Computed values

Crystal	Space group	Method	V/N [Å³/atom]
La2SiO5	P21/c	DFT-r2SCAN	14.7